Q: What does HSE06 on r²SCAN geometries give for an O atom (bonded to 1 In and 2 Ga; 2.95 Å from the defect) at an O vacancy holding one H (charge -1; as H on metal; the missing O was bonded to 3 Ga and 1 Zn; nearest metals Ga at 2.0 Å, Ga at 2.2 Å, Ga at 2.4 Å, Zn at 2.4 Å and Ga at 3.0 Å) in amorphous oxide with a metal composition of In:Ga:Zn = 1:3:2 (remark: such values missed their lab check; a learned potential made the glass; it may ionize in a larger cell; metals trap two of the electrons, and in HSE06 such forms are almost never as stable as charge +1; includes a lasting rearrangement of the glass)?
A: The C_Q(¹⁷O) is 5.87 MHz.